Simulation summary

When a Ni_Co center in CoPdCuSn in P3m1, #156 (site fraction 1/9) is calculated with HSE06 hybrid DFT, the substitution energy E_sub is -1.53 eV.
We ran HSE06 hybrid DFT on a Co_Pt center (site 1 of 3) in Sr2Pt4Zn3Ga in C222, #21 (site fraction 1/12) and found that its substitution energy E_sub is 2.80 eV.
When a C_N center (4-fold site) in LaTaN2O in Fmm2, #42 (site fraction 1/12) is calculated with r2SCAN meta-GGA, the substitution energy E_sub is 3.76 eV.
We ran BLYP on Sb substituting for Pb (site 2 of 4) in Pb8STe7 in P-1 (1 in 16) (remark: doubtful: it includes the strain energy of another functional's geometry) and found that its substitution energy E_sub is 1.49 eV.